rev-vdW-DF2 predicts that CH₃ adsorbed on the I-precovered Si-terminated C54-TiSi₂(111) surface (5.9 I/nm²) (A = 1.36 nm²) (remark: this method missed its lab check on clean surfaces; the layer has a lower arrangement that the search missed) has an adsorption energy (negative values indicate binding) of -2.04 eV and a change in adsorption energy relative to the clean surface (positive = weaker binding) of 0.13 eV.